Relaxed structures from a DFT study of these cases:
- tricarbonyl(trimethylenemethane)ruthenium adsorbed on a full inhibitor layer of butanethiol (bound by BuSH → C4H9S* + ½ H2; 6.1 per nm²) on bare W(110)
- the reaction Ru(tmm)(CO)3 → C7H5O3Ru* + H* (by C-H scission; Ru(tmm)(CO)3 = tricarbonyl(trimethylenemethane)ruthenium) at a full inhibitor layer of butanethiol (bound by BuSH → C4H9S* + ½ H2; 6.1 per nm²) on bare W(110)
- the reaction Ru(tmm)(CO)3 → Ru(tmm)(CO)2* + CO* (Ru(tmm)(CO)3 = tricarbonyl(trimethylenemethane)ruthenium) at a full inhibitor layer of butanethiol (bound by BuSH → C4H9S* + ½ H2; 6.1 per nm²) on bare W(110)
- the reaction [C4H9S]* + Ru(tmm)(CO)3 → [C4H9S]Ru(tmm)(CO)2* + CO (Ru(tmm)(CO)3 = tricarbonyl(trimethylenemethane)ruthenium) at a full inhibitor layer of butanethiol (bound by BuSH → C4H9S* + ½ H2; 6.1 per nm²) on bare W(110)
- tricarbonyl(trimethylenemethane)ruthenium adsorbed on a full inhibitor layer of butanethiol (bound by BuSH → C4H9S* + ½ H2; 6.1 per nm²), less one molecule per cell, on bare W(110)
- the reaction Ru(tmm)(CO)3 → C7H5O3Ru* + H* (by C-H scission; Ru(tmm)(CO)3 = tricarbonyl(trimethylenemethane)ruthenium) at a full inhibitor layer of butanethiol (bound by BuSH → C4H9S* + ½ H2; 6.1 per nm²), less one molecule per cell, on bare W(110)
- the reaction [C4H9S]* + Ru(tmm)(CO)3 → [C4H9S]Ru(tmm)(CO)2* + CO (Ru(tmm)(CO)3 = tricarbonyl(trimethylenemethane)ruthenium) at a full inhibitor layer of butanethiol (bound by BuSH → C4H9S* + ½ H2; 6.1 per nm²), less one molecule per cell, on bare W(110)

They can include metastable forms and reference structures, such as a clean host or a free molecule. Learned potentials proposed many of the starting structures, and made any amorphous part.

A slab (C43H87O3RuS9W84), relaxed in r2SCAN+rVV10 with the first 42 atoms held:
227
Lattice="12.9382 0 0 -5.9863 11.47 0 0 0 32.5" pbc="T T F"
W 3.862 0.273 6
W 11.586 0.819 6
W 6.373 1.365 6
W 1.159 1.912 6
W 8.883 2.458 6
W 3.669 3.004 6
W -1.545 3.55 6
W 6.179 4.096 6
W 0.965 4.643 6
W 8.69 5.189 6
W 3.476 5.735 6
W -1.738 6.281 6
W 5.986 6.827 6
W 0.772 7.374 6
W 8.497 7.92 6
W 3.283 8.466 6
W -1.931 9.012 6
W 5.793 9.558 6
W 0.579 10.104 6
W -4.635 10.651 6
W 3.09 11.197 6
W 0 0 8.235
W 7.724 0.546 8.235
W 2.51 1.092 8.235
W 10.235 1.639 8.235
W 5.021 2.185 8.235
W -0.193 2.731 8.235
W 7.531 3.277 8.235
W 2.317 3.823 8.235
W 10.042 4.37 8.235
W 4.828 4.916 8.235
W -0.386 5.462 8.235
W 7.338 6.008 8.235
W 2.124 6.554 8.235
W -3.09 7.101 8.235
W 4.635 7.647 8.235
W -0.579 8.193 8.235
W 7.145 8.739 8.235
W 1.931 9.285 8.235
W -3.283 9.832 8.235
W 4.441 10.378 8.235
W -0.772 10.924 8.235
W 3.857 0.275 10.45
W 8.878 2.466 10.449
W 3.684 2.997 10.444
W -4.624 10.651 10.446
W 11.589 0.819 10.484
W 6.382 1.354 10.453
W 1.164 1.912 10.495
W -1.545 3.557 10.5
W 6.17 4.102 10.458
W 0.971 4.639 10.492
W 8.692 5.186 10.458
W 3.471 5.739 10.504
W -1.75 6.287 10.453
W 5.988 6.83 10.477
W 0.751 7.361 10.484
W 8.489 7.92 10.455
W 3.276 8.449 10.473
W -1.925 9.011 10.453
W 5.793 9.562 10.495
W 0.577 10.097 10.465
W 3.103 11.205 10.49
W 7.713 0.551 12.618
W 2.517 1.098 12.623
W 5.019 2.167 12.638
W -0.204 2.71 12.613
W 7.523 3.266 12.629
W 10.037 4.368 12.628
W 4.851 4.898 12.626
W -3.098 7.097 12.625
W -0.592 8.203 12.635
W 7.158 8.743 12.614
W -3.278 9.822 12.633
W 4.39 10.29 12.629
W -0.79 10.926 12.642
W 2.349 3.783 12.738
W 7.339 5.995 12.658
W 2.117 6.604 12.676
W 1.886 9.289 12.664
W 10.198 1.638 12.767
W -0.429 5.48 12.778
W 4.637 7.612 12.798
W -5.962 11.433 12.759
S 11.246 0.235 14.434
S 9.052 3.059 14.523
S 0.672 4.109 14.451
S -1.566 6.879 14.524
S 6.584 7.358 14.538
S 0.793 10.629 14.482
S -4.142 11.1 14.52
S 4.244 3.433 14.556
S 3.334 6.802 14.753
H 3.701 0.564 15.741
H 6.908 1.237 15.716
H 2.473 8.893 15.69
H 6.242 4.006 15.767
H 9.086 5.116 15.786
H 8.482 8.128 15.812
H -1.41 8.921 15.8
C 7.278 0.232 15.941
H 8.371 0.249 15.937
H 10.627 4.249 15.939
C 2.634 0.513 15.977
H 2.235 1.532 15.977
C 5.184 4.136 16.015
C 9.539 4.139 15.982
H 4.951 5.203 16.033
C -1.021 7.916 15.991
H 0.072 7.955 15.952
C 3.214 8.158 16.012
C 7.406 8.16 16.009
H 4.194 8.643 15.999
H 7.087 9.206 16.001
C 11.654 0.847 16.141
H -0.201 0.977 16.123
H 11.187 1.832 16.187
C 1.061 4.691 16.181
H 2.15 4.77 16.194
H 0.645 5.699 16.217
H 0.949 2.811 17.225
H -0.551 3.721 17.233
H 7.358 6.406 17.247
H -2.641 7.28 17.245
H -3.209 10.23 17.207
H 5.688 10.438 17.19
C 0.725 11.138 17.229
H -0.371 11.158 17.185
H 4.138 11.255 17.219
H 5.123 2.402 17.286
H 3.673 3.381 17.342
C 4.769 3.44 17.296
H 7.97 3.414 17.25
C 9.061 3.515 17.278
C 0.538 3.824 17.303
C -1.546 7.32 17.282
H 5.909 7.383 17.336
C 7.004 7.444 17.283
H 1.001 10.08 17.316
C -3.645 11.236 17.263
C 5.219 11.425 17.276
H 9.448 2.492 17.363
H -1.214 6.279 17.371
H 1.85 7.291 17.442
C 2.911 7.563 17.378
H -4.727 11.085 17.363
H 3.464 6.621 17.494
H 3.948 0.623 18.414
H 6.886 1.472 18.393
H 9.056 5.327 18.442
H -1.446 9.139 18.43
H 2.759 9.445 18.421
C 7.199 0.424 18.461
H 8.295 0.446 18.455
C 2.864 0.492 18.499
H 2.448 1.506 18.522
C 5.276 4.159 18.543
H 6.363 4.278 18.481
C 9.476 4.317 18.508
H 10.564 4.451 18.499
C -1.097 8.103 18.513
C 7.531 8.135 18.536
H -0.002 8.161 18.522
H 8.624 8.197 18.486
C 3.278 8.487 18.531
H 4.346 8.721 18.467
H 7.18 9.174 18.545
C 11.566 0.596 18.616
H 4.87 5.177 18.557
H -0.287 0.749 18.657
H 11.128 1.6 18.653
C 0.912 4.431 18.656
H 2.002 4.538 18.715
H 0.514 5.451 18.712
C 4.907 3.436 19.832
H -0.678 3.484 19.797
C 0.407 3.615 19.838
C 9.054 3.661 19.817
H 7.463 6.405 19.848
H -2.678 7.439 19.849
C 7.104 7.438 19.821
C -1.587 7.491 19.819
H -3.039 10.228 19.806
H 4.043 11.121 19.825
C -3.456 11.239 19.798
H -0.371 11.276 19.817
C 0.722 11.285 19.768
C 5.127 11.267 19.83
H 5.339 2.433 19.863
H 0.853 2.617 19.852
H 9.496 2.665 19.919
H 3.821 3.327 19.922
H 7.969 3.539 19.869
H -1.21 6.471 19.941
H 6.014 7.406 19.902
C 2.967 7.873 19.888
H 1.061 10.25 19.869
H 5.589 10.277 19.851
H -4.537 11.149 19.936
H 3.49 6.922 20.014
H 1.897 7.667 19.995
H 7.071 0.373 20.632
H 2.933 0.301 20.663
H 5.261 3.979 20.712
H 9.365 4.255 20.68
H 7.491 7.951 20.704
H -1.256 8.075 20.681
H 3.264 8.529 20.71
H 11.381 0.308 20.756
H 0.645 4.102 20.786
O 2.823 5.265 22.062
O 0.445 1.256 22.349
O 5.093 1.212 22.496
C 2.795 4.287 22.654
C 1.322 1.811 22.831
C 4.199 1.784 22.922
Ru 2.742 2.715 23.741
C 1.49 3.58 25.385
H 1.473 4.663 25.398
H 0.535 3.087 25.514
C 3.901 3.557 25.462
H 3.939 4.639 25.477
C 2.669 1.488 25.615
H 1.741 0.948 25.749
H 4.837 3.045 25.652
H 3.577 0.93 25.807
C 2.677 2.905 25.81

A slab (C39H78O3RuS8W84), relaxed in r2SCAN+rVV10 with the first 42 atoms held:
213
Lattice="12.9382 0 0 -5.9863 11.47 0 0 0 32.5" pbc="T T F"
W 3.862 0.273 6
W 11.586 0.819 6
W 6.373 1.365 6
W 1.159 1.912 6
W 8.883 2.458 6
W 3.669 3.004 6
W -1.545 3.55 6
W 6.179 4.096 6
W 0.965 4.643 6
W 8.69 5.189 6
W 3.476 5.735 6
W -1.738 6.281 6
W 5.986 6.827 6
W 0.772 7.374 6
W 8.497 7.92 6
W 3.283 8.466 6
W -1.931 9.012 6
W 5.793 9.558 6
W 0.579 10.104 6
W -4.635 10.651 6
W 3.09 11.197 6
W 0 0 8.235
W 7.724 0.546 8.235
W 2.51 1.092 8.235
W 10.235 1.639 8.235
W 5.021 2.185 8.235
W -0.193 2.731 8.235
W 7.531 3.277 8.235
W 2.317 3.823 8.235
W 10.042 4.37 8.235
W 4.828 4.916 8.235
W -0.386 5.462 8.235
W 7.338 6.008 8.235
W 2.124 6.554 8.235
W -3.09 7.101 8.235
W 4.635 7.647 8.235
W -0.579 8.193 8.235
W 7.145 8.739 8.235
W 1.931 9.285 8.235
W -3.283 9.832 8.235
W 4.441 10.378 8.235
W -0.772 10.924 8.235
W 3.858 0.275 10.456
W 11.582 0.812 10.482
W 6.375 1.358 10.461
W 1.169 1.911 10.486
W 8.881 2.466 10.462
W 3.682 3.004 10.46
W -1.55 3.559 10.486
W 6.171 4.102 10.461
W 0.957 4.629 10.48
W 8.693 5.186 10.456
W 3.465 5.727 10.496
W -1.745 6.293 10.46
W 5.983 6.825 10.466
W 0.77 7.36 10.496
W 8.488 7.918 10.461
W 3.278 8.458 10.452
W -1.922 9.007 10.461
W 5.801 9.565 10.485
W 0.579 10.1 10.466
W -4.627 10.652 10.462
W 3.092 11.206 10.485
W 7.711 0.554 12.617
W 2.515 1.083 12.622
W 5.016 2.173 12.649
W -0.229 2.673 12.593
W 7.514 3.269 12.644
W 10.031 4.369 12.622
W 4.826 4.93 12.647
W 2.162 6.617 12.612
W -3.098 7.09 12.649
W -0.566 8.198 12.647
W 7.158 8.731 12.618
W -3.282 9.812 12.644
W 4.406 10.319 12.615
W 7.337 5.996 12.65
W 4.632 7.624 12.69
W 1.912 9.273 12.69
W -0.783 10.917 12.651
W 10.208 1.628 12.768
W 2.332 3.805 12.773
W -0.41 5.467 12.773
W 6.955 11.441 12.769
S 0.557 3.97 14.41
S 11.167 0.128 14.477
S 9.055 3.139 14.549
S 4.115 3.481 14.528
S -1.523 6.898 14.529
S 6.379 7.273 14.495
S 0.792 10.66 14.495
S -4.114 11.118 14.548
H 3.811 0.44 15.747
H 6.611 1.262 15.702
H 8.855 5.226 15.745
H 8.293 8.083 15.703
H 5.849 4.573 15.806
H -1.355 8.941 15.805
C 7.16 0.343 15.931
H 8.229 0.565 15.893
C 7.224 8.146 15.93
H 6.927 9.197 15.891
C 2.744 0.496 15.981
H 2.443 1.546 15.965
C 9.397 4.305 15.982
C 4.782 4.434 16.006
H 10.467 4.524 15.971
H 4.289 5.41 15.987
C -0.988 7.93 16.007
H 0.106 7.942 15.991
H 4.628 9.017 15.979
H 3.147 9.917 15.979
C 0.539 3.946 16.253
C 4.898 11.131 16.259
H 0.273 1.823 16.472
H -1.222 2.731 16.473
H 1.59 3.972 16.548
H 0.075 4.89 16.545
C 4.121 9.851 16.473
H 10.375 0.527 16.691
H 5.902 11.078 16.69
C -0.188 2.749 16.834
H 4.955 2.657 17.193
H 7.871 3.466 17.237
H 7.183 6.44 17.229
H -2.648 7.265 17.189
C 6.855 7.486 17.242
H -3.291 10.227 17.238
H -0.323 10.989 17.227
C 0.757 11.181 17.242
C 4.525 3.662 17.284
C 8.95 3.662 17.28
C -1.557 7.348 17.284
H 5.765 7.457 17.344
H 1.234 10.201 17.344
C -3.609 11.277 17.28
H 9.426 2.677 17.381
H 3.446 3.516 17.418
H -1.19 6.324 17.421
H -4.702 11.251 17.382
H 3.668 7.419 17.78
H 2.171 8.328 17.782
C 3.948 9.565 17.963
C 3.17 8.285 18.224
H 4.071 0.512 18.406
C 7.1 0.573 18.448
H 8.17 0.811 18.416
H 6.585 1.537 18.371
C -0.155 2.801 18.362
H 6.168 4.494 18.397
H 8.807 5.49 18.408
C 7.455 8.202 18.447
H 8.548 8.19 18.37
H -1.586 9.191 18.394
H 7.172 9.261 18.413
H 4.933 9.503 18.44
H 3.438 10.411 18.44
C 2.98 0.49 18.503
H 2.666 1.539 18.516
C 5.089 4.349 18.524
C 9.282 4.508 18.505
H 10.359 4.703 18.521
C -1.213 8.169 18.523
H 4.662 5.355 18.613
O 1.572 5.678 18.614
H -0.123 8.258 18.612
H 12.516 0.681 18.744
H 11.016 1.602 18.745
H 0.891 2.834 18.691
H -0.6 3.748 18.692
C 12.069 1.636 19.031
H 3.056 8.096 19.295
H 5.21 2.54 19.722
H -2.871 7.438 19.721
C 4.814 3.556 19.795
H 7.783 3.666 19.835
C 8.859 3.853 19.814
C 1.587 5.695 19.758
H 7.291 6.54 19.839
C -1.788 7.559 19.795
C 7.01 7.594 19.77
H -3.078 10.244 19.835
H -0.287 11.131 19.838
C -3.398 11.289 19.814
C 0.779 11.366 19.77
H 5.922 7.645 19.874
H 1.325 10.425 19.873
H 9.359 2.891 19.952
H 3.739 3.476 19.977
H -1.36 6.569 19.979
H -4.482 11.302 19.953
H -0.824 1.708 20.121
H 7.023 0.527 20.625
H 7.451 8.114 20.624
H 3.042 0.324 20.671
H 5.265 4.029 20.67
H 9.104 4.483 20.673
H -1.579 8.179 20.669
H 1.333 2.89 21.051
H -0.776 4.168 21.059
Ru 1.58 5.673 21.668
C 1.641 3.444 21.93
C -0.422 4.694 21.938
C 3.444 6.03 21.904
C 1.035 7.489 21.913
O 4.555 6.24 22.08
O 0.705 8.57 22.094
H 2.536 3.09 22.427
H -1.148 5.322 22.441
C 0.645 4.123 22.699
C 1.152 4.953 23.748
H 2.033 4.63 24.288
H 0.462 5.583 24.294

A slab (C39H78O3RuS8W84), relaxed in r2SCAN+rVV10 with the first 42 atoms held:
213
Lattice="12.9382 0 0 -5.9863 11.47 0 0 0 32.5" pbc="T T F"
W 3.862 0.273 6
W 11.586 0.819 6
W 6.373 1.365 6
W 1.159 1.912 6
W 8.883 2.458 6
W 3.669 3.004 6
W -1.545 3.55 6
W 6.179 4.096 6
W 0.965 4.643 6
W 8.69 5.189 6
W 3.476 5.735 6
W -1.738 6.281 6
W 5.986 6.827 6
W 0.772 7.374 6
W 8.497 7.92 6
W 3.283 8.466 6
W -1.931 9.012 6
W 5.793 9.558 6
W 0.579 10.104 6
W -4.635 10.651 6
W 3.09 11.197 6
W 0 0 8.235
W 7.724 0.546 8.235
W 2.51 1.092 8.235
W 10.235 1.639 8.235
W 5.021 2.185 8.235
W -0.193 2.731 8.235
W 7.531 3.277 8.235
W 2.317 3.823 8.235
W 10.042 4.37 8.235
W 4.828 4.916 8.235
W -0.386 5.462 8.235
W 7.338 6.008 8.235
W 2.124 6.554 8.235
W -3.09 7.101 8.235
W 4.635 7.647 8.235
W -0.579 8.193 8.235
W 7.145 8.739 8.235
W 1.931 9.285 8.235
W -3.283 9.832 8.235
W 4.441 10.378 8.235
W -0.772 10.924 8.235
W 8.879 2.476 10.444
W -4.624 10.645 10.45
W 3.862 0.271 10.459
W 11.579 0.827 10.463
W 6.38 1.357 10.452
W 1.154 1.896 10.489
W 3.668 3.004 10.473
W -1.53 3.563 10.49
W 6.171 4.092 10.46
W 0.962 4.63 10.489
W 8.693 5.182 10.456
W 3.477 5.728 10.472
W -1.745 6.284 10.463
W 5.975 6.819 10.478
W 0.776 7.375 10.497
W 8.481 7.919 10.455
W 3.272 8.46 10.483
W -1.924 9.003 10.456
W 5.797 9.573 10.487
W 0.584 10.107 10.48
W 3.08 11.187 10.477
W 7.737 0.577 12.609
W 2.523 1.089 12.624
W 10.224 1.644 12.618
W 5.029 2.171 12.632
W 7.327 5.994 12.637
W 2.137 6.554 12.645
W -3.105 7.091 12.647
W -0.597 8.193 12.623
W 7.159 8.718 12.625
W -3.282 9.813 12.625
W 4.432 10.349 12.636
W -0.194 2.727 12.675
W 7.547 3.271 12.671
W 2.34 3.793 12.674
W 10.027 4.379 12.674
W 4.83 4.9 12.662
W 4.667 7.606 12.697
W -0.767 10.912 12.651
W -0.412 5.442 12.757
W -5.969 11.446 12.751
W 1.873 9.243 12.862
H 3.765 9.089 13.739
S 11.199 0.358 14.412
S 4.197 3.417 14.538
H 1.448 6.818 14.541
S -1.569 6.989 14.544
S 6.37 7.235 14.517
C 2.071 7.779 14.457
S 0.767 10.871 14.535
S -4.212 11.087 14.485
S 0.412 4.045 14.633
S 8.93 3.491 14.698
H 6.855 1.585 15.492
C 2.92 7.823 15.619
H 3.516 0.663 15.749
H -1.766 9.083 15.711
H 7.074 9.228 15.715
H 2.025 1.62 15.841
H 9.267 5.619 15.825
H 8.273 7.937 15.766
H 3.073 9.948 15.827
C 2.44 0.613 15.928
C 7.074 0.604 15.917
H -1.397 3.01 15.883
H 7.579 5.088 15.926
C 7.213 8.165 15.917
C 8.615 4.765 16.024
H 5.339 4.988 15.989
H 2.832 5.702 16.009
C -1.273 8.147 15.992
H -0.192 8.308 16.045
H 8.146 0.557 16.109
H 6.051 3.366 16.07
C -0.666 3.779 16.137
C 5.116 3.928 16.099
C 11.637 0.233 16.211
H -1.197 4.729 16.246
C 3.458 9.012 16.21
H -0.487 0.951 16.312
C 3.301 6.628 16.327
H 6.068 10.699 16.291
H 4.517 9.029 16.438
H 4.355 6.539 16.561
H 5.197 0.506 16.941
H -2.886 7.315 17.139
H 3.725 11.293 17.107
C 6.251 0.302 17.153
H 10.232 1.499 17.246
H 0.655 2.487 17.246
H 3.254 3.99 17.155
H -3.555 10.341 17.159
C -3.911 11.375 17.215
C 10.578 0.461 17.268
C 4.274 3.631 17.323
C -1.823 7.542 17.268
C 6.733 7.771 17.302
H -4.997 11.314 17.296
H 8.37 3.149 17.405
C 0.157 3.455 17.369
H 9.96 3.86 17.419
C 8.899 4.106 17.363
H 6.832 6.691 17.428
H 5.672 8 17.436
H 0.334 10.708 17.4
H 4.197 2.548 17.453
H 0.955 4.197 17.484
H -1.324 6.586 17.467
Ru 2.401 7.917 17.83
H 6.777 2.194 18.009
H 8.604 8.297 18.203
H 7.426 9.577 18.214
C 6.745 1.148 18.326
H -2.131 9.418 18.279
H 3.717 0.586 18.405
H 5.021 5.328 18.413
C 7.544 8.503 18.368
C 2.629 0.577 18.464
H 7.782 0.867 18.529
H 2.315 1.625 18.482
H 11.409 2.733 18.483
H 7.447 5.186 18.516
H 9.046 5.899 18.549
C -1.617 8.469 18.464
H -0.556 8.717 18.516
C 11.191 0.106 18.628
C -0.703 3.43 18.631
C 4.808 4.271 18.602
C 8.511 4.945 18.574
C 1.181 6.717 18.625
H 5.385 10.495 18.645
H 12.173 0.583 18.712
H -1.155 4.417 18.764
H 5.76 3.809 18.883
C 1.736 9.308 18.939
C 3.674 7.563 19.162
O 0.526 6.049 19.305
H 2.906 4.717 19.521
C 5.922 1.049 19.607
H 5.04 1.685 19.562
H 5.596 0.028 19.801
C 10.334 0.495 19.822
H 10.118 1.566 19.825
H 0.453 2.03 19.823
C 3.816 4.161 19.752
H -3.14 7.697 19.821
C -2.065 7.874 19.793
C 7.162 8.173 19.802
O 1.455 10.003 19.818
H -3.416 10.332 19.796
C -3.778 11.36 19.756
H 3.398 11.432 19.82
C 0.057 3.045 19.891
H 3.532 3.122 19.937
H 8.238 3.288 19.946
C 8.781 4.236 19.895
H -4.866 11.325 19.859
H 9.844 4.018 20.02
H -1.568 6.922 19.98
H 7.154 7.096 19.984
H 6.17 8.549 20.043
H 0.894 3.719 20.071
O 4.203 7.27 20.147
H 6.51 1.37 20.469
H 7.865 8.628 20.503
H 2.607 0.418 20.625
H -1.818 8.543 20.62
H 4.227 4.569 20.675
H 8.467 4.847 20.744
H 10.844 0.256 20.758
H -0.596 3.084 20.766

A slab (C39H78O3RuS8W84), relaxed in r2SCAN+rVV10 with the first 42 atoms held:
213
Lattice="12.9382 0 0 -5.9863 11.47 0 0 0 32.5" pbc="T T F"
W 3.862 0.273 6
W 11.586 0.819 6
W 6.373 1.365 6
W 1.159 1.912 6
W 8.883 2.458 6
W 3.669 3.004 6
W -1.545 3.55 6
W 6.179 4.096 6
W 0.965 4.643 6
W 8.69 5.189 6
W 3.476 5.735 6
W -1.738 6.281 6
W 5.986 6.827 6
W 0.772 7.374 6
W 8.497 7.92 6
W 3.283 8.466 6
W -1.931 9.012 6
W 5.793 9.558 6
W 0.579 10.104 6
W -4.635 10.651 6
W 3.09 11.197 6
W 0 0 8.235
W 7.724 0.546 8.235
W 2.51 1.092 8.235
W 10.235 1.639 8.235
W 5.021 2.185 8.235
W -0.193 2.731 8.235
W 7.531 3.277 8.235
W 2.317 3.823 8.235
W 10.042 4.37 8.235
W 4.828 4.916 8.235
W -0.386 5.462 8.235
W 7.338 6.008 8.235
W 2.124 6.554 8.235
W -3.09 7.101 8.235
W 4.635 7.647 8.235
W -0.579 8.193 8.235
W 7.145 8.739 8.235
W 1.931 9.285 8.235
W -3.283 9.832 8.235
W 4.441 10.378 8.235
W -0.772 10.924 8.235
W -4.622 10.636 10.446
W 3.865 0.276 10.451
W 11.57 0.824 10.477
W 6.377 1.362 10.454
W 1.156 1.892 10.482
W 8.873 2.472 10.451
W 3.67 3.007 10.468
W -1.532 3.566 10.498
W 6.17 4.105 10.468
W 0.966 4.618 10.479
W 8.683 5.189 10.474
W 3.48 5.726 10.456
W -1.742 6.287 10.468
W 5.99 6.835 10.489
W 0.766 7.378 10.48
W 8.486 7.921 10.464
W 3.288 8.461 10.489
W -1.918 9.009 10.451
W 5.794 9.584 10.494
W 0.582 10.117 10.457
W 3.077 11.19 10.489
W 7.738 0.553 12.627
W 2.557 1.099 12.609
W 2.099 6.509 12.586
W -3.09 7.091 12.636
W -0.583 8.192 12.611
W -3.251 9.824 12.612
W -0.752 10.926 12.642
W 10.203 1.663 12.653
W 5.03 2.175 12.652
W -0.194 2.712 12.668
W 7.536 3.272 12.65
W 2.328 3.795 12.661
W 10.026 4.391 12.66
W 4.835 4.918 12.663
W 7.32 6.02 12.7
W 4.567 7.622 12.676
W 7.168 8.718 12.688
W 4.438 10.409 12.674
W -5.895 11.457 12.729
W -0.393 5.439 12.795
W 1.925 9.249 12.799
H 5.409 9.061 13.6
C 2.723 7.824 14.212
S 11.348 0.402 14.416
S -1.473 6.915 14.52
H 2.092 6.85 14.458
S 0.801 10.682 14.51
S -4.136 11.1 14.481
S 9.002 3.282 14.613
S 4.355 3.446 14.602
S 0.474 4.006 14.623
S 7.123 7.379 14.756
C 3.679 7.825 15.304
H 3.584 0.842 15.623
H 7.414 1.276 15.617
H 3.832 9.946 15.576
H 3.529 5.714 15.731
H 0.187 8.188 15.787
H -4.106 8.753 15.778
C 2.551 0.625 15.905
H 2.001 1.568 15.922
H -1.291 2.92 15.906
H 5.923 4.762 15.893
H 8.054 5.07 15.924
H 9.826 5.134 15.924
H -1.455 8.868 15.907
C 4.212 8.999 15.942
C 7.305 0.25 15.978
H 6.243 3.026 16.029
C 8.962 4.48 16.047
C 4.037 6.626 16.023
C -0.865 7.95 15.972
C 5.465 3.79 16.073
H 9.148 7.04 16.057
C 8.373 7.802 16.052
H 6.432 10.647 16.108
C 11.974 0.173 16.159
H -0.154 0.9 16.213
C -0.557 3.687 16.16
H 5.275 8.978 16.151
H 2.303 11.335 16.248
H -1.085 4.63 16.307
H 5.086 6.516 16.262
H 5.338 0.482 16.804
C 6.324 0.131 17.128
H -2.872 10.434 17.118
H 3.714 4.261 17.241
H 4.175 11.133 17.225
C -3.544 11.297 17.189
C 11.027 0.317 17.326
H 0.65 2.312 17.292
H -2.048 6.739 17.294
C -1.062 7.212 17.282
H -4.556 10.893 17.294
H 10.656 1.342 17.392
H 8.129 3.061 17.404
H 9.87 3.075 17.379
C 0.294 3.342 17.369
C 4.672 3.746 17.368
C 8.992 3.725 17.356
H 1.189 3.971 17.383
H -0.327 6.407 17.356
C 7.653 7.874 17.394
H 6.899 8.669 17.375
H 0.224 10.548 17.403
Ru 3.114 7.926 17.5
H 4.427 2.708 17.606
H 7.094 6.944 17.558
H 6.747 1.999 18.082
C 6.82 0.94 18.33
H 3.83 0.98 18.327
H 5.624 5.431 18.283
C 2.057 6.593 18.326
C 2.795 0.655 18.419
H 2.196 1.569 18.427
H 0.061 8.604 18.448
H -1.642 8.97 18.365
H -3.803 9.054 18.384
H 7.885 0.735 18.466
C 5.42 4.385 18.533
H 8.182 5.343 18.514
H -3.534 7.34 18.475
C -0.928 8.148 18.481
C 8.63 8.102 18.539
H 6.077 10.352 18.535
H -0.214 0.501 18.635
H -1.397 2.94 18.636
C 9.014 4.638 18.577
H 9.93 5.236 18.555
C 2.315 9.292 18.562
C 5.799 11.41 18.602
C -0.467 3.513 18.684
H 6.394 3.905 18.65
H -0.759 4.562 18.785
C 4.432 7.771 18.815
O 1.541 5.78 18.964
O 1.989 9.949 19.455
C 6.087 0.691 19.647
H 5.166 1.266 19.714
C -3.371 11.384 19.736
C 4.656 4.315 19.847
H 3.705 4.844 19.777
C -1.126 7.477 19.835
O 5.038 7.665 19.791
H -2.709 10.518 19.801
H -0.148 11.107 19.775
C 10.999 0.178 19.881
H 0.481 2.003 19.933
C 0.321 3.082 19.915
H 1.297 3.568 19.95
C 8.941 3.882 19.897
H -2.103 6.996 19.912
C 8.026 8.074 19.933
H -4.396 11.026 19.857
H 4.084 11.079 19.889
H 10.746 1.234 19.997
H 9.8 3.22 20.022
H 8.041 3.265 19.954
H -0.367 6.717 20.015
H 4.441 3.28 20.124
H 7.55 7.114 20.143
H 7.263 8.843 20.06
H 6.713 0.982 20.493
H 2.844 0.566 20.582
H -1.057 8.211 20.641
H 8.927 4.571 20.744
H 5.227 4.768 20.66
H -4.139 8.242 20.686
H -0.215 3.347 20.829
H 5.594 11.35 20.756
